Calculated properties

DFT (PBEsol) predicts that the (0001) surface of GdCl3 (P63/m) (8.1 Å film) has an ionization energy of 8.08 eV.
HSE06@PBE gives the wurtzite AlSb (10-10) surface (P63mc) (15.2 Å film) an ionization energy of 5.12 eV. As measured, AlSb (phase not stated) has an ionisation energy of 5.22 eV (photothreshold).
revTPSS gives the NaTaN2 (11-20) surface (R-3m) (9.3 Å film) an ionization energy of 3.77 eV.
PBE+rVV10L gives a sheet of YBi2SbS6 (Cm) (2 layers) (remark: doubtful) an ionization energy of 5.67 eV.
DFT-LDA gives a sheet of WSSe (R3m) (3 layers) (remark: doubtful) an ionization energy of 4.05 eV.
PW91 predicts that a free-standing 2D crystal of Zr2S2TeSe has an ionization energy of 5.34 eV.
DFT (PBEsol) predicts that the (11-20) surface of alpha-GeTe (R3m) (6.2 Å film) has an ionization energy of 4.77 eV.
DFT (PBEsol) gives the NaSbTe2 (11-20) surface (P3m1) (15.6 Å film) (remark: doubtful: the cells may differ in a second way, such as a distortion that only some of them made, so their differences needn't come from the stated change) an ionization energy of 5.13 eV.
DFT (PBE) predicts that the CdHgSeTe (11-20) surface (R3m) (8.9 Å film) has an ionization energy of 5.22 eV.
r2SCAN meta-GGA gives the SnSiGe2 (100) surface (Pmn21) (10.3 Å film, hydrogen-capped) an ionization energy of 4.61 eV.
DFT (PBEsol) predicts that the Ge (311) surface (8.7 Å film, hydrogen-capped) has an ionization energy of 4.70 eV.
DFT (PBEsol) gives a free-standing 2D crystal of InGa3Te2SeS (remark: doubtful) an ionization energy of 5.36 eV.
DFT (PBEsol) predicts that a free-standing 2D crystal of Si4SeS7 has an ionization energy of 6.42 eV.
DFT-LDA gives a free-standing 2D crystal of WMoS3Se (Pm) (3 layers) (remark: doubtful) an ionization energy of 5.84 eV.
r2SCAN+D3(BJ) predicts that a free-standing 2D crystal of BiSbSeTe2 (P2/m) (2 layers) has an ionization energy of 5.10 eV.
HSE06@PBE predicts that a free-standing 2D crystal of WMoS4 (Pmma) (2 layers) has an ionization energy of 5.56 eV.